Computed values

| Crystal | System | Method | Remark | Theoretical mean energy of the minority-spin Bi s level in the gap (above the valence band edge) [eV] | Theoretical bottom of the minority-spin Bi s level in the gap (above the valence band edge) [eV] | Theoretical top of the minority-spin Bi s level in the gap (above the valence band edge) [eV] | Filling of the minority-spin Bi s level in the gap [%] | Share on Bi of the minority-spin Bi s level in the gap [%] |
|---|---|---|---|---|---|---|---|---|
| Bi-doped SnO2 (P42/mnm, 6.25% of Sn sites substituted, 1.7×10²¹ cm⁻³) | periodic charge-neutral doping, pristine r2SCAN lattice constants, SOC not included | TASK on r2SCAN geometries | not checked against measurements; its carriers are neither clearly free nor bound | 2.21 | 1.66 | 2.35 | 1.0 | 32 |